{"formula": "Li4CoZnIn2", "sg": "R3m", "case": "(10-10) plane strained biaxially by +0.8%", "xc": "r²SCAN", "density of states within about 0.2 eV of the Fermi energy [states/eV per atom]": 0.433}
{"formula": "GeSi5C2", "sg": "Pmm2", "case": "+1% biaxial strain in the (001) plane, other dimensions held", "xc": "PBE+D3", "density of states within about 0.2 eV of the Fermi energy [states/eV per atom]": 0.064}
{"formula": "Ti2CN", "sg": "P4/mmm", "xc": "GGA-PBE", "density of states within about 0.2 eV of the Fermi energy [states/eV per atom]": 0.322, "average Fermi velocity [10⁵ m/s]": 5.906}
{"formula": "TaWO5", "sg": "Amm2", "case": "lattice fixed to that of RuWO5", "xc": "r²SCAN", "density of states within about 0.2 eV of the Fermi energy [states/eV per atom]": 0.309}
{"formula": "TiMo2NbSi4", "sg": "Pmm2", "xc": "WC", "density of states within about 0.2 eV of the Fermi energy [states/eV per atom]": 0.520}
{"formula": "hexagonal manganese telluride", "case": "-1.5% strain applied along the [0001] axis", "xc": "GGA-PBE", "remark": "doubtful", "density of states within about 0.2 eV of the Fermi energy [states/eV per atom]": 0.165}
{"formula": "Hg2BiCl", "sg": "R3m", "case": "external pressure of 0.5 GPa", "xc": "PBE+D4", "density of states within about 0.2 eV of the Fermi energy [states/eV per atom]": 0.295}
{"formula": "InP", "sg": "P63/mmc", "xc": "LDA", "density of states within about 0.2 eV of the Fermi energy [states/eV per atom]": 0.360, "average Fermi velocity [10⁵ m/s]": 7.062, "G_H [GPa]": 29.87, "Hill-averaged Young's modulus [GPa]": 80.24, "energy relative to zinc blende [meV per atom]": 242.2, "measured": "InP (F-43m): shear modulus = 34 GPa; InP (zincblende, F-43m): Young's modulus = 93.8 GPa (isotropic polycrystal average)"}